TmFe4Al8 (I4/mmm): theory against experiment

Lattice constant c. Calculations give 5.014 Å with PBE. In the lab it is 5.015 Å (CeMn4Al8 type).

Lattice constant a. Calculations give 8.669 Å with PBE. Experiment gives 8.695 Å (CeMn4Al8 type).